Simulation summary

formula; symmetry; case; functional; result
monoclinic ReMoO5; No. 9; (100) plane strained biaxially by +2%; DFT-PBE; "unit-cell edge length a 12.62 Å; unit-cell parameter b 4.964 Å; c-axis lattice parameter 5.567 Å; ρ 7.048 g cm⁻³; ⟨dNN⟩ 1.903 Å; smallest first-neighbour distance of rhenium 1.867 Å"
trigonal YNdO3; No. 156; -; DFT-PBE; "unit-cell edge length a 3.738 Å; c-axis lattice parameter 6.013 Å; ρ 6.415 g cm⁻³; ⟨dNN⟩ 2.323 Å; smallest first-neighbour distance of yttrium 2.222 Å; distance from yttrium to the furthest atom in its first coordination sphere 2.287 Å"
monoclinic Ca4MnFe8O17; No. 5; -; PBE+U; "unit-cell edge length a 10.57 Å; unit-cell parameter b 6.074 Å; c-axis lattice parameter 11.49 Å; interaxial angle β in the conventional cell 98.50 deg"
orthorhombic HfTa2TiSi4; No. 47; pressurized to 20 GPa; DFT-PBEsol; "unit-cell edge length a 3.503 Å; unit-cell parameter b 4.322 Å; c-axis lattice parameter 7.391 Å; ρ 10.40 g cm⁻³; ⟨dNN⟩ 2.527 Å; smallest first-neighbour distance of tantalum 2.527 Å"